formula & symmetry & theory & result \\
\hline
Al4NiSc5 & P4/mmm & r2SCAN meta-GGA & intraband plasma frequency 3.30 eV; root mean square (RMS) electron velocity on the Fermi surface 4.27 ×10⁵ m/s; figure of merit ρ0λ 21.0 ×10⁻¹⁶ Ω m²; smallest principal plasma frequency 2.55 eV; maximum plasma frequency 3.61 eV; resistivity scaling figure of merit ρλ for the best axis 17.7 ×10⁻¹⁶ Ω m² \\
Y2LaTe3 & P-3m1 & r2SCAN+rVV10 & intraband plasma frequency 4.99 eV; root mean square (RMS) electron velocity on the Fermi surface 6.92 ×10⁵ m/s; figure of merit ρ0λ 14.5 ×10⁻¹⁶ Ω m²; smallest principal plasma frequency 4.89 eV; maximum plasma frequency 5.18 eV; resistivity scaling figure of merit ρλ for the best axis 13.7 ×10⁻¹⁶ Ω m² \\
Ta3Nb2V & C2/m & r2SCAN meta-GGA & intraband plasma frequency 4.35 eV; root mean square (RMS) electron velocity on the Fermi surface 3.37 ×10⁵ m/s; figure of merit ρ0λ 9.58 ×10⁻¹⁶ Ω m²; smallest principal plasma frequency 3.30 eV; maximum plasma frequency 5.80 eV; resistivity scaling figure of merit ρλ for the best axis 5.40 ×10⁻¹⁶ Ω m² \\
Zr2HfScN & P4/mmm & r2SCAN meta-GGA & intraband plasma frequency 3.21 eV; root mean square (RMS) electron velocity on the Fermi surface 2.92 ×10⁵ m/s; figure of merit ρ0λ 14.6 ×10⁻¹⁶ Ω m²; smallest principal plasma frequency 2.89 eV; maximum plasma frequency 3.35 eV; resistivity scaling figure of merit ρλ for the best axis 13.2 ×10⁻¹⁶ Ω m² \\
PdLaP & P-6m2 & r2SCAN meta-GGA & intraband plasma frequency 2.12 eV; root mean square (RMS) electron velocity on the Fermi surface 3.54 ×10⁵ m/s; figure of merit ρ0λ 46.1 ×10⁻¹⁶ Ω m²; smallest principal plasma frequency 1.76 eV; maximum plasma frequency 2.28 eV; resistivity scaling figure of merit ρλ for the best axis 43.8 ×10⁻¹⁶ Ω m² \\
Sr3Zn2Al4 & C2/m & r2SCAN meta-GGA & intraband plasma frequency 3.12 eV; root mean square (RMS) electron velocity on the Fermi surface 5.20 ×10⁵ m/s; figure of merit ρ0λ 28.4 ×10⁻¹⁶ Ω m²; smallest principal plasma frequency 2.27 eV; maximum plasma frequency 3.73 eV; resistivity scaling figure of merit ρλ for the best axis 19.8 ×10⁻¹⁶ Ω m² \\
FeLaP & P4/nmm & r2SCAN+rVV10 & intraband plasma frequency 1.38 eV; root mean square (RMS) electron velocity on the Fermi surface 2.45 ×10⁵ m/s; figure of merit ρ0λ 72.0 ×10⁻¹⁶ Ω m²; smallest principal plasma frequency 1.26 eV; maximum plasma frequency 1.60 eV; resistivity scaling figure of merit ρλ for the best axis 67.7 ×10⁻¹⁶ Ω m² \\
Sn3Ni4La2Sb & P-4m2 & r2SCAN meta-GGA & intraband plasma frequency 3.98 eV; root mean square (RMS) electron velocity on the Fermi surface 4.68 ×10⁵ m/s; figure of merit ρ0λ 15.0 ×10⁻¹⁶ Ω m²; smallest principal plasma frequency 3.08 eV; maximum plasma frequency 4.37 eV; resistivity scaling figure of merit ρλ for the best axis 12.5 ×10⁻¹⁶ Ω m² \\
Al5Cu12Y2 & R-3m & r2SCAN meta-GGA & intraband plasma frequency 4.15 eV; root mean square (RMS) electron velocity on the Fermi surface 4.53 ×10⁵ m/s; figure of merit ρ0λ 14.3 ×10⁻¹⁶ Ω m²; smallest principal plasma frequency 3.84 eV; maximum plasma frequency 4.30 eV; resistivity scaling figure of merit ρλ for the best axis 13.5 ×10⁻¹⁶ Ω m² \\
Pd8Mn2Si & Immm & r2SCAN meta-GGA & intraband plasma frequency 3.41 eV; root mean square (RMS) electron velocity on the Fermi surface 4.77 ×10⁵ m/s; figure of merit ρ0λ 21.7 ×10⁻¹⁶ Ω m²; smallest principal plasma frequency 2.72 eV; maximum plasma frequency 3.95 eV; resistivity scaling figure of merit ρλ for the best axis 17.8 ×10⁻¹⁶ Ω m² \\
Ga3ZnSr3 & C2/m & r2SCAN meta-GGA & intraband plasma frequency 2.61 eV; root mean square (RMS) electron velocity on the Fermi surface 3.30 ×10⁵ m/s; figure of merit ρ0λ 25.7 ×10⁻¹⁶ Ω m²; smallest principal plasma frequency 1.95 eV; maximum plasma frequency 3.40 eV; resistivity scaling figure of merit ρλ for the best axis 15.8 ×10⁻¹⁶ Ω m² \\
Pd8B2As & C2/m & r2SCAN meta-GGA & intraband plasma frequency 4.41 eV; root mean square (RMS) electron velocity on the Fermi surface 5.09 ×10⁵ m/s; figure of merit ρ0λ 13.5 ×10⁻¹⁶ Ω m²; smallest principal plasma frequency 3.73 eV; maximum plasma frequency 4.98 eV; resistivity scaling figure of merit ρλ for the best axis 10.6 ×10⁻¹⁶ Ω m² \\
SmRh2Ge2 & I4/mmm & r2SCAN meta-GGA & intraband plasma frequency 4.04 eV; root mean square (RMS) electron velocity on the Fermi surface 4.46 ×10⁵ m/s; figure of merit ρ0λ 16.1 ×10⁻¹⁶ Ω m²; smallest principal plasma frequency 3.39 eV; maximum plasma frequency 5.10 eV; resistivity scaling figure of merit ρλ for the best axis 11.1 ×10⁻¹⁶ Ω m² \\
MnCo3H4 & Pm-3m & r2SCAN meta-GGA & intraband plasma frequency 4.54 eV; root mean square (RMS) electron velocity on the Fermi surface 4.69 ×10⁵ m/s; figure of merit ρ0λ 12.3 ×10⁻¹⁶ Ω m²; current spin polarization 65 % \\
Ga4PtSr2Ge3 & P-4m2 & r2SCAN meta-GGA & intraband plasma frequency 3.98 eV; root mean square (RMS) electron velocity on the Fermi surface 6.58 ×10⁵ m/s; figure of merit ρ0λ 23.3 ×10⁻¹⁶ Ω m²; smallest principal plasma frequency 1.50 eV; maximum plasma frequency 4.76 eV; resistivity scaling figure of merit ρλ for the best axis 16.9 ×10⁻¹⁶ Ω m² \\
Ru2CaBaGe2 & P4mm & r2SCAN meta-GGA & intraband plasma frequency 1.90 eV; root mean square (RMS) electron velocity on the Fermi surface 2.76 ×10⁵ m/s; figure of merit ρ0λ 40.0 ×10⁻¹⁶ Ω m²; smallest principal plasma frequency 1.85 eV; maximum plasma frequency 1.92 eV; resistivity scaling figure of merit ρλ for the best axis 38.6 ×10⁻¹⁶ Ω m² \\